1. the aqueous oxidation of the Si-H bond of SiH(GeH3)2-H (a cluster model of SiGe) by peracetic acid with HF, 3 further explicit waters, etchant at 1 mol/L, its parts already together, one-step oxidation: PBE0-D3(BJ)/SMD//B3LYP-D4 (remark: this method missed its lab check; the change with temperature is unreliable) log10 of the Eyring rate per bond in s⁻¹ (80 °C, 1 mol/L of preassociated etchant) -6.1